When cubic Ta₂WNb [F4̄3m] is calculated with TPSS, the volume is 17.3 Å³ per atom.
We ran SG4 on trigonal In₂AlN₃ [P3̄m1] (-2.4% biaxial strain parallel to (0001)) and found that its volume is 10.7 Å³ per atom.
When orthorhombic SrCdF₄ [Cmc2₁] is calculated with SevenNet-l3i5 (machine-learned potential), the volume is 16.8 Å³ per atom.
We ran PET-OMat-S (machine-learned potential) on Rb2TiBr6 [I4/m] and found that its volume is 35.0 Å³ per atom.